Computed values

| crystal | space group | system | method | ionisation energy [eV] |
|---|---|---|---|---|
| (1 1 0) AgMgP surface | F-43m, no. 216 | 10.7 Å film | rSCAN | 4.36 |